Calculated properties

Cs$_{2}$Al$_{2}$O(AsO$_{4}$)$_{2}$ (P$\bar{1}$, triclinic) by r²SCAN => band-gap shift per unit pressure 77.3 meV/GPa, calculated ∂E$_{g}$/∂(ln V) -2.19 eV, calculated dE_g^dir/d ln V -2.11 eV, modulus of hydrostatic compression 28.3 GPa
LiBa$_{2}$TcH$_{6}$ (P$\bar{3}$m1, trigonal) by r²SCAN => band-gap shift per unit pressure 67.1 meV/GPa, calculated ∂E$_{g}$/∂(ln V) -2.63 eV, calculated dE_g^dir/d ln V -2.09 eV, modulus of hydrostatic compression 39.2 GPa